DFT results

compound, system, functional, remark, transition level above valence band of monoclinic HfO2 (+2/+1) [eV], transition level above valence band of monoclinic HfO2 (+1/0) [eV], transition level above valence band of monoclinic HfO2 (0/-1) [eV]
V_O–N complex near the m-HfO2(001)/a-SiO2 interface, 2.5 Å into the monoclinic HfO2 from interface 1, HSE06, one site in one model; a metastable level; this method missed its lab check, 1.89, 1.88, 1.43